[rev-vdW-DF2] atomic fluorine on Ru(0001) precovered with a monolayer of H at fcc hollow sites, surface concentration 0.99E14 cm-2 (remark: not checked against measurements; at best metastable, as a reacted form is lower in r2SCAN+rVV10): E_ads (negative for stable adsorption) = -3.09 eV, adsorption energy E_ads, with ½ E(F2) as the adsorbate reference = -1.91 eV
[HSE06 ΔSCF on r²SCAN+rVV10 geometries] bare amorphous Al2O3, Al atom (bonded to 2 C and Cl, and to O of the surface) of intact adsorbed AlMe2Cl, coverage 0.90 per nm² (remark: its lab check passed, but had no case like this; one small patch, and a learned potential made the glass; at best metastable, as a reacted form is lower): Al 2p3/2 BE shift from the substrate signal = -0.86 eV
[r2SCAN meta-GGA] α-quartz silica (P3221), C–H complex (C_Si–H_i), charge -1, C1 symmetry, atom: the defect's C, with 1 H and 3 O as neighbours: largest principal self-force constant with all other atoms frozen = 68.3 eV/Å², self-force constant along the middle principal axis with the rest of the lattice frozen = 36.4 eV/Å², smallest eigenvalue of the on-site force-constant matrix with all other atoms held fixed = 33.5 eV/Å²
[ωB97M-V//ωB97X-D3(BJ)] gas-phase dissociation HfPhCl3⁺ → HfPhCl2 + Cl⁺ (remark: not checked against measurements): dissociation energy at 0 K = 9.39 eV
[r²SCAN + Boltzmann transport with a constant relaxation time] Hg2AsF6 (C2/m), r2SCAN structure, axes a < c < b (remark: this method missed its lab check on Hall coefficients for a constant mean free path; without dispersion, so weakly bound layers or chains may lie too far apart; so anisotropic that a polycrystal's value can lie far from the mean; numerically unsure, as it hardly conducts in one direction): direction-averaged ordinary low-field Hall coefficient RH at 295 K (negative for electrons) = 9.94 ×10⁻¹⁰ m³/C
[HSE06 hybrid DFT] beta-silicon carbide, C-site Cl, defect charge of +1 (remark: from a small supercell, whose images affect the defect strongly): onsite force constant Φii of the chlorine atom along any direction = 9.7 eV/Å²
[r²SCAN with semicore states] amorphous InGaZnO_x (In/Ga/Zn molar ratio 10/1/1), O atom (bonded to 4 In at 2.16 to 2.32 Å), sample 2, generated by quenching, no defect introduced (remark: such values missed their lab check; a learned potential made the glass): ¹⁷O quadrupole coupling constant (C_Q) = 2.59 MHz
[DD-RSH-CAM] anatase TiO2 (I41/amd), interstitial Cr (remark: a lower state may be missing; less sure for a partly filled d or f shell; an unsure finite-size correction; this method missed its lab check): transition level ε(+5/+4) measured from the VBM = 0.66 eV, transition level ε(+5/+4) measured down from the CBM = 4.00 eV
[HSE06 hybrid DFT] V_O near the a-ZrO2/a-Al2O3 interface, layer: amorphous Al2O3, distance from interface 2: 5.2 Å, bonded atoms: 3 Al, Fermi level: VBM of a-ZrO2, reference: O2 molecules (remark: one site in one model; not checked against measurements): formation energy (q = +1) = 2.57 eV, formation energy (q = 0) = 6.08 eV
[HSE06 on r²SCAN geometries] amorphous InGaZnO4 of low density (5.53 g/cm³), In atom (bonded to 5 O at 2.10 to 2.18 Å), defect-free, quenched sample 2 (remark: such values missed their lab check, which had only other elements; a learned potential made the glass): indium-115 quadrupolar coupling C_Q = 167 MHz
[rev-vdW-DF2] C(CHCH3)CHCHCHCH ring adsorbed on Mo(110): minimum adsorbate–surface C–Mo distance = 2.19 Å, r_max(C–C), adsorbate-internal bonds = 1.52 Å
[r2SCAN meta-GGA] an O vacancy in amorphous In2O3, mean over sites, Fermi level at the conduction band minimum, against ½O2 (remark: a learned potential made the glass; not checked against measurements): defect formation energy, q = +2 = 1.85 eV
[RPBE//r²SCAN+rVV10] CaF2 (111) surface, reaction Ca* + 2 F* + Sn(acac)2(g) → Ca vacancy + CaF(acac)(g) + SnF(acac)(g) at a top Ca atom (originally bonded to 7 F), lateral cell area of 1.52 nm² (remark: r2SCAN+rVV10 missed its lab check on which materials etch): overall energy of reaction per atom etched = 3.71 eV
[r²SCAN-D4//ωB97X-D3(BJ)] dissociative electron capture by gaseous TaHCl3 to give TaHCl2⁻ and atomic chlorine (remark: not checked against measurements; a ground state's spin is unsure): thermochemical threshold at 0 K = 3.58 eV
[PBEsol ΔSCF on r²SCAN+rVV10 geometries] β-Si3N4(0001) with 6.0 NH2 and 6.0 NH per nm², surface N atom (bonded to H and Si, and to Si of the adsorbate; donating an H bond to N; level with the adsorbate-free surface's top heavy atom) beside the adsorbed product of the step N-SiCl3* + H → N-SiCl2* + HCl (earlier: SiCl4 binds at N-H and loses Cl as HCl), coverage 0.67 per nm² (remark: its lab check passed, but had no case like this; the product may have lower forms): binding energy Eb of the nitrogen 1s level with respect to the vacuum level of the surface without adsorbates (calibrated to one measured line) = 401.70 eV, N 1s BE shift from the substrate signal = 1.14 eV
[r²SCAN ΔSCF on r²SCAN+rVV10 geometries] clean TiN(100) surface, surface Ti atom (bonded to 5 N, and to Cl of the adsorbate; level with the adsorbate-free surface's top heavy atom; one of 4 alike) beside intact adsorbed TiCl4, areal coverage of 0.86 per square nanometer (remark: its lab check passed, but had no case like this): Ti 2p3/2 BE shift from the substrate signal = 0.16 eV, initial-state part of BE(Ti 2p3/2) − BE(substrate Ti 2p3/2) = 0.21 eV, final-state (screening) contribution to the Ti 2p3/2 binding energy shift from the substrate line = -0.05 eV